Simulation summary

| Compound | System | Method | Remark | Highest temperature of the ALD window (scanned from 50 to 400 °C) [°C] |
|---|---|---|---|---|
| rhodium deposition on Rh(211) via successive Rh(EtCp)(chd) and H2O thermal ALD half-cycles | doses: 10 Pa for 2 s then 100 Pa for 10 s, with 5 s purges, chd: 1,3-cyclohexadiene | a mean-field microkinetic model on RPBE//rev-vdW-DF2 (worse than guessing on published processes) | this model missed its lab check; every site acts as a step edge in the model; the precursor already loosens a ligand as it lands; the model has no sink for the precursor's carbon, so any that stays limits growth; no sign that the precursor is stable; near this end, growth that counts as self-limited may still rise with the dose | 400 |
| thermal atomic layer deposition of copper on Cu(111) from Cu(hfac)(cod) and H2, dosed in that order | doses: 10 Pa for 2 s then 100 Pa for 10 s, with 5 s purges, cod: 1,5-cyclooctadiene, hfac: hexafluoroacetylacetonate | a mean-field microkinetic model on optB88-vdW//rev-vdW-DF2 (worse than guessing on published processes) | this model missed its lab check; the precursor already loosens a ligand as it lands; the model has no sink for the precursor's carbon, so any that stays limits growth; no sign that the precursor is stable | 100 |
| thermal ALD of Ni on Ni(111) using nickelocene followed by N2O | doses: 10 Pa for 2 s then 100 Pa for 10 s, with 5 s purges | a mean-field microkinetic model on optB88-vdW//rev-vdW-DF2 (worse than guessing on published processes) | this model missed its lab check; the model has no sink for the precursor's carbon, so any that stays limits growth; no sign that the precursor is stable | 400 |
| thermal atomic layer deposition of Pt on Pt(111) from PtF6 and HCHO, with PtF6 dosed first | doses: 10 Pa for 2 s then 100 Pa for 10 s, with 5 s purges | a mean-field microkinetic model on rev-vdW-DF2 (worse than guessing on published processes) | this model missed its lab check; the precursor may go on decomposing, so the real window may end far lower; the film may be impure; by-products leave only because the model's crowding weakens their binding | 125 |